Relaxed structures from a DFT study of interstitial H near the interface of Si2N2O on Si(001)

They can include metastable forms and reference structures, such as a clean host or a free molecule. Learned potentials proposed many of the starting structures, and made any amorphous part.

A periodic cell (H9N50O25Si161, charge +1), relaxed in HSE06:
245
Lattice="11.5491 0 0 0 11.5491 0 -0.0578 0.2343 28.0609" pbc="T T T"
O 7.338 7.48 0.104
N 11.335 0.227 0.159
N 3.514 3.354 0.378
Si 9.51 3.898 0.737
Si 6.54 11.504 0.666
Si 5.864 7.67 0.83
Si 1.384 0.356 0.89
Si 5.112 3.713 0.942
Si 1.391 7.809 0.881
Si 9.714 0.104 0.982
Si 10.497 7.813 0.994
Si 2.091 4.035 1.165
Si 1.899 9.832 2.046
Si 5.817 1.82 2.12
Si 9.633 5.875 2.08
Si 5.96 9.665 2.093
Si 5.573 5.745 2.171
Si 9.535 2.058 2.267
Si 9.767 9.68 2.251
Si 1.674 2.097 2.424
Si 1.931 6.014 2.353
Si 7.641 5.832 3.432
Si 3.9 9.77 3.378
Si 3.81 1.92 3.49
Si 7.629 1.992 3.602
Si 11.482 5.792 3.595
Si 7.789 9.623 3.562
Si 0.095 9.759 3.621
Si 3.826 5.944 3.689
Si 11.364 2.054 3.761
Si 3.828 0.049 4.889
Si 3.831 3.891 4.863
Si 7.669 3.954 4.893
Si 7.684 7.711 4.911
Si 11.536 7.775 4.92
Si 3.868 7.909 4.915
Si 7.699 11.58 4.913
Si 11.512 0.081 5.022
Si 11.478 3.967 5.059
Si 5.74 3.944 6.245
Si 1.928 0.073 6.299
Si 5.756 0.058 6.255
Si 1.933 3.904 6.275
Si 9.535 3.955 6.348
Si 1.928 7.792 6.274
Si 5.769 7.807 6.298
Si 9.604 7.757 6.301
Si 9.576 11.597 6.341
Si 1.923 1.999 7.649
Si 5.755 2.009 7.598
Si 1.945 5.836 7.618
Si 5.73 5.846 7.636
Si 9.574 2 7.668
Si 9.581 5.86 7.713
Si 1.901 9.701 7.66
Si 5.758 9.725 7.666
Si 9.572 9.678 7.695
Si -0.018 1.998 8.991
Si 3.848 2.02 8.99
Si 7.64 1.999 9.01
Si 0.021 5.806 8.993
Si 3.827 5.827 9.026
Si 7.629 5.848 9.044
Si -0.017 9.689 9.023
Si 3.828 9.715 9.027
Si 7.647 9.719 9.062
Si 0.014 7.729 10.337
Si -0.016 0.09 10.362
Si 3.836 0.126 10.37
Si 7.638 0.112 10.415
Si 0.009 3.89 10.395
Si 3.826 3.9 10.41
Si 7.659 3.896 10.399
Si 3.821 7.764 10.353
Si 7.599 7.78 10.391
Si 9.597 7.698 11.612
Si 1.916 0.157 11.728
Si 9.614 3.864 11.735
Si 1.926 7.764 11.729
Si 9.605 11.639 11.71
Si 5.707 0.132 11.802
Si 1.913 3.884 11.813
Si 5.741 3.891 11.783
Si 5.675 7.772 11.785
Si 9.569 9.625 12.902
Si 9.555 5.821 13.02
Si 1.899 9.759 12.996
Si 5.733 5.814 13.119
Si 1.923 5.851 13.116
Si 5.614 9.736 13.113
Si 9.673 1.957 13.159
Si 1.928 1.98 13.268
Si 5.747 2.026 13.253
Si 7.654 9.537 14.219
Si 11.486 9.753 14.226
Si 11.466 5.91 14.344
Si 7.674 5.759 14.443
Si 7.764 1.942 14.518
Si 3.845 5.784 14.517
Si 3.651 9.775 14.556
Si -0.006 2.02 14.664
Si 3.837 2.034 14.725
Si 11.482 7.906 15.596
Si 7.775 11.374 15.587
Si 7.606 7.72 15.715
Si -0.015 4.139 15.848
Si 3.759 7.766 15.754
Si 7.824 3.887 15.884
Si 11.425 11.441 15.853
Si 3.802 4.002 16.128
Si 4.056 11.646 16.157
Si 9.554 8.181 16.901
Si 6.039 10.612 16.928
Si 1.78 7.684 17.015
Si 1.783 10.703 17.007
Si 5.671 8.111 17.054
Si 5.919 3.622 17.213
Si 9.419 11.093 17.227
Si 9.715 4.397 17.311
Si 1.754 4.588 17.354
N 2.996 0.159 17.625
N 1.75 9.243 17.892
N 1.633 6.233 18.021
N 9.126 9.554 18.046
O 9.377 0.958 18.083
N 6.141 2.12 18.212
H 9.994 3.319 18.28
O 5.346 7.199 18.406
Si 9.767 6.55 18.461
O 1.361 3.593 18.586
N 6.307 4.623 18.623
Si 6.263 0.441 18.748
H 0.754 1.17 18.968
N 8.262 7.131 19.084
Si 3.415 0.294 19.352
Si 5.49 5.91 19.403
Si 8.889 1.464 19.545
Si 6.607 3.185 19.497
Si 8.315 8.821 19.48
Si 1.438 2.316 19.582
N 11.016 7.006 19.636
Si 1.618 9.403 19.607
N 4.957 11.229 19.635
Si 1.115 6.536 19.684
N 3.142 1.974 19.759
N 7.569 0.445 19.909
N 4.069 5.076 19.909
H 7.89 6.649 19.896
O 6.839 9.371 19.914
N 8.195 2.993 20.02
O 0.064 9.603 20.013
N 2.134 7.903 20.275
N 2.403 10.771 20.294
O 10.137 1.256 20.54
Si 3.984 3.312 20.509
O 5.554 2.947 20.722
Si 10.834 8.353 20.717
N 1.357 5.366 20.843
O 6.223 6.426 20.816
Si 5.567 10.015 20.766
N 9.229 8.771 20.941
N 0.706 2.637 21.117
Si 3.044 5.446 21.214
N 4.75 8.595 21.406
Si 7.531 0.306 21.627
Si 10.76 2.17 21.734
Si 8.324 3.246 21.742
Si 3.098 8.127 21.737
N 3.05 3.832 21.813
O 9.908 3.562 21.922
Si 1.335 3.999 21.89
Si 2.391 10.878 22.037
N 6.079 11.097 22.025
H 7.462 4.35 22.145
Si 5.91 7.43 22.093
O -0.041 8.132 22.169
N 8.764 10.963 22.358
O 3.644 0.196 22.484
N 8.021 1.734 22.537
N 3.128 6.587 22.469
Si 8.699 9.278 22.488
N 7.181 8.451 22.724
O 1.096 11.551 22.692
N 2.521 9.343 22.774
Si 5.102 0.327 23.17
N 10.731 1.443 23.3
N 5.171 2.031 23.368
H 6.066 2.493 23.435
Si 9.135 0.696 23.459
N 0.846 4.341 23.526
N 5.406 6.387 23.468
H 6.794 8.773 23.611
Si 11.102 8.059 23.737
Si 0.832 1.089 23.879
O 7.963 6.025 23.871
N 9.744 9.112 23.916
N 2.218 2.133 23.97
Si 3.799 5.982 23.983
N 10.534 6.502 23.995
Si 3.9 2.616 24.297
N 3.521 4.319 24.404
Si 11.343 5.144 24.531
Si 2.207 9.389 24.47
Si 6.543 5.96 24.621
Si 1.93 3.678 24.691
N 0.938 8.222 24.755
H 1.799 10.724 24.791
N 5.302 11.376 24.783
Si 9.208 5.92 24.853
N 8.506 11.537 24.931
N 9.908 4.353 25.067
H 5.118 10.432 25.091
O 6.562 4.471 25.255
Si 9.217 10.015 25.29
O 0.595 0.68 25.438
N 3.219 6.779 25.404
O 3.484 9.29 25.544
O 6.441 7.119 25.764
Si 1.532 7.037 25.873
N 4.141 2.114 25.976
N 0.645 5.62 25.98
Si 5.411 0.982 26.051
N 6.871 1.944 26.131
O 8.103 9.167 26.12
N 9.805 1.716 26.311
N 1.652 3.297 26.348
O 8.893 6.65 26.269
O 10.434 10.477 26.271
Si 8.262 0.97 26.383
Si 10.995 0.462 26.531
Si 9.785 3.407 26.474
Si 6.892 3.606 26.614
Si 7.698 7.693 26.615
Si 3.571 8.014 26.574
Si 2.957 2.47 27.157
Si 0.802 4.451 27.297
N 2.019 7.794 27.349
N 8.389 3.844 27.386
O 5.463 11.661 27.437
O 5.812 4.213 27.608
H 10.015 8.18 27.649
N 10.809 3.945 27.728
O 4.732 8.126 27.66
O 2.405 1.054 27.79
N 8.146 0.297 28.017

A periodic cell (H9N50O25Si161, charge +1), relaxed in HSE06:
245
Lattice="11.5491 0 0 0 11.5491 0 -0.0578 0.2343 28.0609" pbc="T T T"
O 7.353 7.472 0.104
N 11.311 0.233 0.167
N 3.491 3.352 0.365
Si 6.521 11.477 0.648
Si 9.489 3.893 0.709
Si 1.37 0.342 0.891
Si 5.095 3.697 0.93
Si 5.891 7.625 0.869
Si 1.353 7.769 0.903
Si 9.688 0.095 0.985
Si 10.466 7.802 1.002
Si 2.062 4.029 1.144
Si 1.88 9.812 2.034
Si 5.793 1.798 2.099
Si 9.613 5.857 2.075
Si 5.949 9.646 2.09
Si 9.512 2.057 2.249
Si 5.579 5.707 2.189
Si 9.745 9.673 2.253
Si 1.654 2.09 2.412
Si 1.907 5.988 2.365
Si 7.636 5.811 3.445
Si 3.882 9.76 3.37
Si 3.79 1.914 3.48
Si 7.606 1.985 3.584
Si 11.459 5.777 3.597
Si 7.771 9.621 3.566
Si 0.079 9.752 3.615
Si 11.343 2.047 3.744
Si 3.814 5.93 3.686
Si 3.81 0.044 4.881
Si 3.815 3.881 4.861
Si 7.654 3.935 4.892
Si 7.667 7.704 4.907
Si 11.515 7.768 4.914
Si 3.849 7.9 4.908
Si 7.682 11.581 4.907
Si 11.496 0.079 5.012
Si 11.458 3.952 5.051
Si 5.723 3.939 6.241
Si 1.909 0.074 6.294
Si 5.74 0.062 6.25
Si 1.913 3.898 6.269
Si 9.521 3.941 6.338
Si 1.907 7.789 6.267
Si 5.751 7.805 6.292
Si 9.585 7.755 6.295
Si 9.561 11.599 6.333
Si 1.905 2.001 7.649
Si 5.741 2.013 7.601
Si 1.92 5.832 7.61
Si 5.712 5.844 7.627
Si 9.561 2 7.665
Si 9.562 5.849 7.692
Si 1.881 9.701 7.652
Si 5.744 9.726 7.659
Si 9.557 9.68 7.683
Si 3.831 2.028 8.988
Si 7.633 2.013 9.008
Si 11.511 2.006 8.992
Si -0.01 5.808 8.982
Si 3.806 5.823 9.01
Si 7.618 5.842 9.025
Si 3.812 9.719 9.016
Si 11.511 9.695 9.017
Si 7.637 9.726 9.053
Si -0.016 7.731 10.325
Si 3.807 7.76 10.33
Si 3.82 0.132 10.36
Si 7.634 0.126 10.403
Si 11.513 0.099 10.357
Si 3.8 3.909 10.411
Si 7.637 3.909 10.407
Si 11.524 3.904 10.395
Si 7.607 7.772 10.361
Si 9.58 7.72 11.626
Si 9.59 0.11 11.713
Si 1.896 0.171 11.714
Si 1.904 7.763 11.694
Si 5.687 7.756 11.728
Si 5.704 0.141 11.776
Si 1.878 3.903 11.808
Si 5.713 3.894 11.79
Si 9.587 3.896 11.756
Si 9.568 9.652 12.918
Si 1.89 9.752 12.947
Si 5.644 9.711 13.024
Si 5.73 5.832 13.11
Si 1.908 5.873 13.112
Si 9.561 5.856 13.06
Si 9.635 1.983 13.166
Si 1.872 2.001 13.253
Si 5.702 2.025 13.256
Si 7.633 9.563 14.217
Si 11.5 9.794 14.214
Si 11.484 5.969 14.393
Si 3.715 9.76 14.397
Si 7.717 1.943 14.526
Si 3.84 5.826 14.503
Si 7.659 5.785 14.464
Si 3.769 2.018 14.708
Si 11.496 2.033 14.672
Si 11.514 7.993 15.635
Si 7.608 11.381 15.622
Si 3.764 7.829 15.719
Si 7.589 7.759 15.728
Si 11.382 11.454 15.847
Si 7.823 3.896 15.893
Si 0.017 4.168 15.866
Si 3.747 11.527 15.995
Si 3.813 4.027 16.078
Si 9.558 8.207 16.893
Si 5.794 10.685 16.929
Si 1.835 7.899 17.054
Si 5.644 8.175 17.055
Si 5.906 3.645 17.213
Si 9.346 11.103 17.152
Si 1.704 11.173 17.248
Si 9.742 4.411 17.314
Si 1.825 4.665 17.341
N 1.859 9.498 17.943
O 9.342 0.971 18.036
N 1.702 6.338 18.017
N 9.125 9.571 18.044
N 6.108 2.157 18.255
H 10.037 3.342 18.293
Si 9.802 6.571 18.448
O 5.346 7.252 18.423
N 1.187 0.785 18.533
O 1.6 3.576 18.565
N 6.306 4.659 18.624
H 0.219 0.552 18.747
Si 6.174 0.469 18.757
N 8.297 7.126 19.097
Si 1.631 2.197 19.418
Si 5.519 5.961 19.403
Si 8.865 1.457 19.495
Si 6.634 3.23 19.498
Si 8.36 8.818 19.467
N 11.053 7.06 19.628
Si 1.653 9.485 19.631
Si 1.148 6.587 19.665
N 4.958 11.193 19.758
N 7.529 0.464 19.893
N 3.304 1.974 19.864
H 7.958 6.649 19.924
O 6.886 9.358 19.933
N 8.227 3.001 19.991
N 4.1 5.134 19.954
O 0.088 9.665 20.035
N 2.145 7.963 20.323
Si 3.614 0.382 20.369
O 10.135 1.194 20.469
Si 4.061 3.416 20.546
N 2.415 10.726 20.541
Si 10.88 8.395 20.718
O 5.629 3.043 20.784
N 1.352 5.365 20.797
O 6.268 6.438 20.826
Si 5.649 9.954 20.815
N 9.265 8.771 20.943
N 0.781 2.525 20.952
Si 3.017 5.476 21.23
N 4.781 8.579 21.445
Si 7.56 0.323 21.606
Si 10.833 2.097 21.628
Si 8.416 3.252 21.701
O 10.018 3.511 21.821
Si 1.331 3.936 21.771
N 3.051 3.856 21.813
Si 3.124 8.144 21.784
H 7.626 4.395 22.14
Si 5.942 7.413 22.11
N 6.117 11.101 22.067
O 3.677 0.291 22.207
O 0.014 8.204 22.186
Si 2.356 10.773 22.227
N 8.787 10.969 22.335
N 8.058 1.752 22.51
N 3.099 6.598 22.495
Si 8.726 9.282 22.477
N 7.196 8.472 22.718
O 1.124 11.454 22.915
N 2.683 9.322 22.976
Si 5.138 0.37 23.153
N 10.77 1.428 23.238
H 6.028 2.565 23.335
Si 9.158 0.702 23.434
N 5.157 2.057 23.37
N 0.814 4.26 23.428
N 5.406 6.382 23.472
H 6.802 8.819 23.593
Si 11.116 8.066 23.74
Si 0.822 1.127 23.937
O 7.955 6.041 23.869
N 10.541 6.497 23.937
N 9.752 9.112 23.917
N 2.23 2.128 23.965
Si 3.795 5.992 23.986
Si 3.889 2.641 24.324
N 3.498 4.334 24.405
Si 11.324 5.099 24.421
Si 6.541 5.951 24.627
Si 2.217 9.363 24.644
Si 1.9 3.699 24.667
N 5.137 11.387 24.749
Si 9.219 5.937 24.827
N 0.919 8.209 24.807
N 8.493 11.538 24.9
N 9.885 4.35 25.01
H 1.786 10.692 24.962
H 4.97 10.435 25.05
O 6.54 4.45 25.228
Si 9.209 10.018 25.281
N 3.221 6.791 25.401
O 0.582 0.724 25.482
O 3.473 9.287 25.73
O 6.449 7.094 25.782
N 0.687 5.53 25.859
Si 1.527 6.982 25.865
Si 5.375 0.974 26.047
N 4.134 2.127 25.986
N 6.842 1.922 26.106
O 8.09 9.169 26.105
O 8.923 6.671 26.243
N 9.779 1.722 26.285
N 1.637 3.256 26.324
O 10.42 10.493 26.26
Si 8.243 0.963 26.366
Si 9.757 3.418 26.432
Si 10.967 0.477 26.549
Si 6.864 3.589 26.593
Si 7.709 7.69 26.614
Si 3.554 7.939 26.657
Si 2.933 2.458 27.159
N 8.364 3.847 27.348
Si 0.789 4.421 27.255
N 1.987 7.676 27.38
O 5.458 11.615 27.399
O 5.787 4.197 27.587
N 10.78 3.968 27.678
O 4.717 8.013 27.731
H 10.001 8.183 27.653
O 2.396 1.035 27.789
N 8.13 0.288 27.997

A periodic cell (H9N50O25Si161, net moment 1 μB), relaxed in HSE06:
245
Lattice="11.5491 0 0 0 11.5491 0 -0.0578 0.2343 28.0609" pbc="T T T"
O 7.335 7.48 0.104
N 11.338 0.224 0.157
N 3.516 3.353 0.374
Si 9.513 3.896 0.738
Si 6.54 11.505 0.666
Si 5.86 7.67 0.828
Si 1.387 0.354 0.887
Si 5.113 3.712 0.943
Si 1.395 7.807 0.879
Si 9.716 0.103 0.981
Si 10.5 7.812 0.995
Si 2.093 4.034 1.161
Si 1.903 9.831 2.043
Si 5.821 1.82 2.122
Si 9.636 5.874 2.081
Si 5.961 9.665 2.093
Si 5.574 5.745 2.171
Si 9.539 2.057 2.267
Si 9.77 9.68 2.251
Si 1.679 2.096 2.42
Si 1.935 6.013 2.35
Si 7.644 5.833 3.434
Si 3.902 9.771 3.38
Si 3.813 1.921 3.492
Si 7.634 1.993 3.605
Si 11.488 5.792 3.594
Si 7.791 9.624 3.563
Si 0.1 9.759 3.62
Si 3.828 5.945 3.69
Si 11.371 2.052 3.758
Si 3.833 0.05 4.891
Si 3.836 3.892 4.865
Si 7.675 3.956 4.896
Si 7.689 7.712 4.914
Si -0.007 7.776 4.921
Si 3.872 7.909 4.918
Si 7.704 11.581 4.916
Si 11.519 0.082 5.022
Si 11.487 3.966 5.055
Si 5.744 3.946 6.249
Si 1.933 0.074 6.303
Si 5.761 0.06 6.259
Si 1.939 3.904 6.278
Si 9.547 3.956 6.345
Si 1.933 7.794 6.278
Si 5.774 7.809 6.302
Si 9.612 7.758 6.303
Si 9.584 11.599 6.343
Si 5.762 2.012 7.603
Si 1.952 5.837 7.622
Si 5.736 5.848 7.642
Si 1.93 2.001 7.654
Si 9.584 2.003 7.669
Si 9.596 5.858 7.711
Si 1.908 9.703 7.665
Si 5.764 9.726 7.671
Si 9.582 9.68 7.697
Si -0.01 2.001 8.998
Si 3.854 2.021 8.997
Si 7.652 2.002 9.009
Si 0.032 5.812 9.002
Si 3.83 5.83 9.034
Si 7.644 5.845 9.037
Si -0.009 9.694 9.03
Si 3.835 9.718 9.034
Si 7.657 9.721 9.062
Si 0.03 7.736 10.349
Si -0.006 0.096 10.371
Si 3.845 0.129 10.379
Si 7.65 0.117 10.414
Si 0.018 3.895 10.403
Si 3.829 3.902 10.418
Si 7.666 3.898 10.4
Si 3.829 7.768 10.362
Si 7.619 7.773 10.38
Si 9.609 7.707 11.615
Si 1.925 0.161 11.741
Si 9.619 3.865 11.739
Si 9.613 11.639 11.714
Si 5.725 0.121 11.799
Si 1.918 3.886 11.831
Si 5.748 3.89 11.786
Si 1.938 7.788 11.751
Si 5.703 7.771 11.767
Si 9.59 9.628 12.915
Si 9.562 5.826 13.02
Si 1.908 9.78 13.035
Si 5.739 5.82 13.114
Si 1.931 5.862 13.123
Si 5.617 9.718 13.095
Si 5.751 2.021 13.249
Si 9.681 1.959 13.163
Si 1.93 1.979 13.291
Si 7.656 9.542 14.2
Si 11.469 5.925 14.347
Si 11.489 9.8 14.259
Si 7.678 5.768 14.443
Si 7.765 1.938 14.514
Si 3.855 5.811 14.524
Si 3.673 9.832 14.58
Si -0.015 2.001 14.687
Si 3.855 2.027 14.736
Si 11.493 7.926 15.593
Si 7.771 11.37 15.581
Si 7.608 7.735 15.711
Si 3.757 7.806 15.748
Si -0.016 4.141 15.838
Si 7.824 3.889 15.877
Si 11.419 11.454 15.93
Si 3.804 4.011 16.118
Si 4.084 11.633 16.154
Si 9.559 8.199 16.895
Si 1.837 10.594 16.88
Si 6.053 10.62 16.926
Si 1.785 7.69 17.022
Si 5.67 8.125 17.05
Si 5.918 3.621 17.209
Si 9.408 11.111 17.208
Si 9.715 4.406 17.302
Si 1.751 4.588 17.348
N 3.009 11.651 17.593
N 1.715 9.21 17.92
N 1.632 6.227 18.02
N 9.121 9.566 18.046
O 9.344 0.977 18.077
N 6.14 2.123 18.215
H 9.988 3.334 18.281
Si 9.763 6.562 18.447
O 5.348 7.203 18.403
O 1.355 3.591 18.58
N 6.306 4.625 18.621
Si 6.261 0.438 18.742
H 0.747 1.161 18.952
N 8.259 7.136 19.079
Si 3.4 0.274 19.303
Si 5.486 5.911 19.394
Si 8.875 1.466 19.543
Si 6.599 3.187 19.496
Si 8.311 8.828 19.47
Si 1.435 2.304 19.563
N 11.01 7.009 19.633
Si 1.595 9.404 19.603
N 4.95 11.232 19.632
N 3.138 1.963 19.739
Si 1.11 6.538 19.676
N 7.558 0.449 19.919
N 4.064 5.074 19.901
H 7.893 6.653 19.893
O 6.835 9.369 19.922
N 8.187 2.997 20.027
O 0.052 9.616 20.054
N 2.118 7.902 20.285
N 2.401 10.766 20.287
O 10.124 1.253 20.539
Si 3.973 3.302 20.49
O 5.545 2.95 20.722
Si 10.825 8.35 20.718
N 1.349 5.364 20.838
O 6.214 6.423 20.816
Si 5.556 10.019 20.754
N 9.219 8.764 20.941
N 0.701 2.63 21.107
Si 3.038 5.441 21.204
N 4.743 8.596 21.405
Si 7.522 0.303 21.628
Si 10.757 2.165 21.726
Si 8.32 3.242 21.744
Si 3.088 8.124 21.729
N 3.044 3.825 21.802
O 9.904 3.556 21.928
Si 1.329 3.994 21.875
Si 2.388 10.875 22.022
N 6.072 11.09 22.027
Si 5.903 7.432 22.084
H 7.46 4.344 22.159
O 11.496 8.114 22.172
N 8.754 10.959 22.363
O 3.635 0.189 22.499
N 8.015 1.731 22.543
N 3.126 6.58 22.464
Si 8.69 9.273 22.484
N 7.176 8.444 22.729
O 1.094 11.545 22.689
N 2.514 9.34 22.771
Si 5.097 0.319 23.168
N 10.729 1.438 23.296
N 5.17 2.023 23.37
H 6.064 2.491 23.411
Si 9.132 0.693 23.455
N 0.842 4.335 23.52
N 5.403 6.387 23.468
H 6.786 8.768 23.613
Si 11.096 8.054 23.737
Si 0.83 1.083 23.871
O 7.963 6.022 23.876
N 9.739 9.109 23.917
N 2.216 2.127 23.97
Si 3.796 5.979 23.973
N 10.531 6.498 24.004
Si 3.898 2.613 24.29
N 3.519 4.316 24.398
Si 11.341 5.137 24.527
Si 2.202 9.386 24.462
Si 6.54 5.961 24.619
Si 1.928 3.674 24.682
N 0.933 8.219 24.755
H 1.792 10.718 24.795
N 5.301 11.373 24.786
Si 9.207 5.914 24.859
N 8.506 11.536 24.933
N 9.907 4.348 25.069
H 5.105 10.432 25.097
O 6.56 4.472 25.258
Si 9.215 10.012 25.288
O 0.592 0.678 25.434
N 3.216 6.773 25.401
O 3.48 9.286 25.539
O 6.44 7.118 25.765
Si 1.53 7.033 25.868
Si 5.411 0.983 26.047
N 4.143 2.115 25.973
N 0.643 5.617 25.978
N 6.873 1.944 26.132
O 8.105 9.165 26.124
N 9.806 1.712 26.316
N 1.653 3.295 26.344
O 8.89 6.644 26.276
O 10.433 10.473 26.271
Si 8.263 0.968 26.382
Si 10.996 0.458 26.528
Si 9.786 3.403 26.476
Si 6.894 3.605 26.613
Si 7.697 7.69 26.615
Si 3.569 8.009 26.567
Si 2.958 2.47 27.151
Si 0.803 4.449 27.293
N 2.018 7.789 27.346
N 8.39 3.842 27.388
O 5.464 11.665 27.438
O 5.816 4.213 27.61
N 10.811 3.942 27.729
O 4.729 8.124 27.658
H 10.018 8.178 27.65
O 2.407 1.053 27.786
N 8.147 0.295 28.018

A periodic cell (H9N50O25Si161, charge -1), relaxed in HSE06:
245
Lattice="11.5491 0 0 0 11.5491 0 -0.0578 0.2343 28.0609" pbc="T T T"
O 7.337 7.491 0.1
N 11.321 0.227 0.167
N 3.502 3.335 0.378
Si 9.5 3.907 0.735
Si 6.538 11.503 0.676
Si 1.372 0.343 0.889
Si 5.096 3.699 0.944
Si 5.875 7.642 0.857
Si 1.369 7.777 0.91
Si 9.7 0.103 0.978
Si 10.481 7.807 1.011
Si 2.078 4.026 1.15
Si 1.893 9.817 2.042
Si 5.816 1.812 2.125
Si 9.628 5.868 2.093
Si 5.958 9.654 2.096
Si 5.582 5.72 2.19
Si 9.53 2.058 2.26
Si 9.758 9.682 2.255
Si 1.673 2.088 2.415
Si 1.927 5.989 2.368
Si 7.644 5.816 3.449
Si 3.897 9.762 3.379
Si 3.807 1.913 3.49
Si 7.629 1.988 3.601
Si 11.481 5.776 3.602
Si 7.784 9.618 3.568
Si 0.093 9.75 3.619
Si 11.364 2.04 3.747
Si 3.828 5.933 3.698
Si 3.832 0.043 4.891
Si 3.837 3.879 4.868
Si 7.676 3.939 4.899
Si 7.685 7.705 4.913
Si -0.011 7.766 4.917
Si 3.869 7.901 4.918
Si 7.701 11.577 4.914
Si 11.518 0.074 5.016
Si 11.486 3.946 5.049
Si 5.747 3.933 6.249
Si 1.931 0.068 6.3
Si 5.762 0.056 6.26
Si 1.936 3.89 6.272
Si 9.55 3.933 6.332
Si 9.609 7.747 6.295
Si 1.928 7.784 6.274
Si 5.773 7.801 6.301
Si 9.584 11.591 6.333
Si 5.768 2.006 7.609
Si 1.947 5.823 7.61
Si 5.741 5.837 7.636
Si 1.93 1.993 7.653
Si 9.59 1.992 7.661
Si 9.597 5.834 7.683
Si 1.905 9.695 7.659
Si 5.77 9.719 7.668
Si 9.586 9.672 7.681
Si -0.013 1.994 8.994
Si 3.855 2.017 8.994
Si 7.668 2 9.008
Si 0.018 5.791 8.978
Si 3.83 5.811 9.013
Si 7.663 5.822 9.018
Si -0.014 9.684 9.021
Si 3.836 9.709 9.021
Si 7.672 9.715 9.052
Si 0.013 7.712 10.316
Si 3.833 7.747 10.331
Si 7.669 7.75 10.344
Si -0.011 0.087 10.362
Si 3.845 0.12 10.366
Si 7.675 0.114 10.402
Si 0.004 3.891 10.397
Si 3.826 3.898 10.417
Si 7.677 3.893 10.408
Si 9.628 7.712 11.637
Si 9.624 0.1 11.73
Si 1.919 0.154 11.72
Si 1.921 7.745 11.691
Si 5.748 7.712 11.682
Si 5.743 0.122 11.763
Si 1.902 3.887 11.815
Si 5.75 3.871 11.783
Si 9.623 3.881 11.765
Si 9.64 9.643 12.942
Si 1.91 9.728 12.946
Si 5.73 9.658 12.955
Si 5.771 5.812 13.093
Si 9.595 5.844 13.065
Si 1.929 5.859 13.116
Si 5.735 2 13.248
Si 9.674 1.973 13.188
Si 1.895 1.983 13.261
Si 7.685 9.541 14.203
Si 3.809 9.659 14.284
Si 0.005 9.821 14.28
Si 11.507 5.961 14.41
Si 7.744 1.935 14.53
Si 3.879 5.79 14.478
Si 7.688 5.773 14.463
Si -0.018 2.024 14.709
Si 3.803 1.966 14.693
Si 7.678 11.362 15.6
Si 7.605 7.747 15.726
Si 3.787 7.787 15.695
Si -0.018 7.987 15.659
Si 3.833 11.387 15.84
Si 7.824 3.892 15.903
Si 0.03 4.166 15.894
Si 3.826 4.001 16.046
Si 11.462 11.475 15.958
Si 9.558 8.229 16.908
Si 5.857 10.674 16.892
Si 1.862 7.845 17.069
Si 5.654 8.161 17.05
Si 5.895 3.652 17.22
Si 1.903 11.027 17.193
Si 9.378 11.128 17.186
Si 9.731 4.428 17.32
Si 1.861 4.663 17.347
O 9.266 0.995 18.041
N 1.705 6.322 18.021
N 1.928 9.395 17.956
N 9.103 9.591 18.046
N 6.071 2.173 18.242
H 10.008 3.366 18.303
N 2.127 0.593 18.445
O 5.323 7.244 18.408
Si 9.771 6.592 18.46
O 1.754 3.623 18.564
N 6.269 4.669 18.621
Si 6.147 0.482 18.732
H 0.134 1.898 18.733
N 8.261 7.165 19.083
Si 1.493 2.141 19.283
Si 5.463 5.957 19.417
Si 8.827 1.469 19.519
Si 6.576 3.237 19.513
Si 8.299 8.856 19.474
N 11.025 7.048 19.63
N 4.863 11.213 19.612
Si 3.311 0.361 19.669
Si 1.125 6.559 19.683
Si 1.67 9.458 19.663
N 7.478 0.478 19.891
H 7.88 6.677 19.887
O 6.816 9.389 19.932
N 3.209 2.02 20.006
N 8.178 3.017 19.992
N 4.069 5.138 19.986
O 0.088 9.649 20.004
N 2.107 7.918 20.335
O 10.051 1.208 20.534
Si 3.998 3.369 20.617
N 2.51 10.643 20.586
Si 10.853 8.405 20.705
Si 5.508 10.022 20.748
O 5.6 3.069 20.805
N 1.326 5.35 20.819
O 6.244 6.469 20.816
N 9.236 8.807 20.932
N 0.755 2.532 21.033
Si 2.991 5.481 21.252
N 4.724 8.599 21.433
Si 7.471 0.333 21.605
Si 10.8 2.138 21.644
Si 8.351 3.257 21.708
Si 1.327 3.916 21.803
Si 3.07 8.144 21.797
O 9.942 3.534 21.861
N 3.045 3.901 21.898
N 6.012 11.123 22.009
H 7.549 4.394 22.143
Si 5.896 7.449 22.093
O -0.046 8.189 22.183
Si 2.396 10.799 22.257
N 8.692 10.978 22.356
N 7.986 1.759 22.518
N 3.069 6.602 22.518
Si 8.68 9.295 22.473
N 7.168 8.466 22.728
O 1.056 11.449 22.838
O 3.592 11.709 22.766
N 2.556 9.272 22.964
Si 5.115 0.314 23.235
N 10.713 1.445 23.253
Si 9.113 0.723 23.417
N 5.162 2.021 23.41
H 6.029 2.532 23.367
N 0.811 4.306 23.477
N 5.38 6.394 23.471
H 6.769 8.829 23.592
Si 11.087 8.079 23.744
Si 0.789 1.109 23.881
O 7.943 6.055 23.878
N 9.724 9.132 23.914
N 2.187 2.139 23.98
Si 3.769 5.981 23.987
N 10.521 6.51 23.973
Si 3.862 2.613 24.297
N 3.499 4.324 24.454
Si 11.316 5.122 24.465
Si 6.521 5.982 24.619
Si 2.18 9.368 24.619
Si 1.893 3.691 24.674
Si 9.198 5.944 24.844
N 0.871 8.223 24.84
N 5.398 11.357 24.838
H 1.755 10.698 24.942
N 8.511 11.574 24.922
N 9.873 4.367 25.053
H 5.165 10.427 25.155
O 6.551 4.497 25.267
Si 9.2 10.043 25.277
N 3.194 6.791 25.414
O 0.558 0.725 25.451
O 3.448 9.303 25.712
O 6.426 7.138 25.771
N 0.641 5.571 25.928
Si 1.501 7.004 25.881
N 4.119 2.092 25.976
Si 5.411 0.993 26.07
O 8.086 9.197 26.121
N 6.861 1.967 26.159
N 9.785 1.743 26.344
N 1.634 3.273 26.347
O 8.893 6.685 26.259
O 10.407 10.497 26.282
Si 8.25 0.986 26.377
Si 10.97 0.482 26.536
Si 9.762 3.436 26.467
Si 6.879 3.63 26.619
Si 7.689 7.718 26.604
Si 3.541 7.962 26.637
Si 2.936 2.451 27.147
Si 0.791 4.437 27.273
N 8.373 3.881 27.392
N 1.984 7.705 27.392
O 5.441 11.688 27.472
O 5.795 4.228 27.616
N 10.791 3.971 27.722
O 4.698 8.039 27.73
H 10.015 8.172 27.662
O 2.393 1.034 27.793
N 8.135 0.294 28.016
